Simulation summary

BLYP predicts that chalcopyrite AgAlTe2 (remark: doubtful: it includes the strain energy of another functional's geometry) has a ΔEf of -0.5 eV atom⁻¹.

r²SCAN gives BaZnGa (P4/nmm) a ΔEf of -0.4 eV atom⁻¹.

BEEF-vdW gives LuTaSe4 (P2/c) a ΔEf of -1.0 eV atom⁻¹.

optB88-vdW gives NaLiZnGeSe4 (Pc) (remark: doubtful: it includes the strain energy of another functional's geometry) a ΔEf of -0.7 eV atom⁻¹.

LAK gives NaCa4B3N6 (Im-3m) a ΔEf of -1.3 eV atom⁻¹.

PBEsol gives In4Ga3Sb2As5 (R3m) a ΔEf of -0.2 eV atom⁻¹.

LDA gives HfZrCS (P-6m2) a ΔEf of -1.6 eV atom⁻¹.

PBEsol predicts that the sodium copper sulfide NaCuS (P6_3/mmc) has a ΔEf of -0.7 eV atom⁻¹.

PBEsol predicts that BaPtO3 (Cmcm) has a ΔEf of -1.5 eV atom⁻¹.

MACE-MPA-0+D3(BJ) (machine-learned potential) gives RbZn4P2As (P4/mmm) a ΔEf of -0.3 eV atom⁻¹.

MS1 predicts that Mg6RuIn2 (P-62m) has a ΔEf of -0.1 eV atom⁻¹.

AM05 predicts that Mg3Zn2S4Te (P1) has a ΔEf of -1.0 eV atom⁻¹.

PBEsol+D3(BJ) predicts that the rubidium lithium strontium phosphide Rb2Li2SrP2 (R-3m) (remark: doubtful: it includes the strain energy of another functional's geometry) has a ΔEf of -0.6 eV atom⁻¹.

r²SCAN predicts that CoIr3Sb4Te4 (R3) has a ΔEf of -0.4 eV atom⁻¹.

rSCAN predicts that AuBO2 (I-42d) (remark: doubtful: it includes the strain energy of another functional's geometry) has a ΔEf of -1.2 eV atom⁻¹.

HSE06 gives Hf3TiC2N2 (P4/mmm) a ΔEf of -1.5 eV atom⁻¹.

r²SCAN predicts that PdPtGeSi (Pmc2_1) has a ΔEf of -0.5 eV atom⁻¹.

LDA predicts that Ge3La2S6 (R3m) (remark: doubtful: it includes the strain energy of another functional's geometry) has a ΔEf of -1.0 eV atom⁻¹.

HSE06 gives the tantalum titanium molybdenum phosphide TaTiMo2P4 (Pmm2) a ΔEf of -1.0 eV atom⁻¹.

PBEsol gives the niobium manganese germanide Nb2Mn3Ge (R-3m) a ΔEf of -0.3 eV atom⁻¹.

r2SCAN+D4 predicts that Hg3ZnSeTe3 (Pmm2) has a ΔEf of -0.3 eV atom⁻¹.

AM05 gives MgHg3Se3Te (P3m1) a ΔEf of -0.5 eV atom⁻¹.

PBEsol predicts that PbCd2SSe2 (P-3m1) has a ΔEf of -0.5 eV atom⁻¹.

r2SCAN+D3(BJ) gives Zr3S3Se2Te (P3m1) a ΔEf of -1.6 eV atom⁻¹.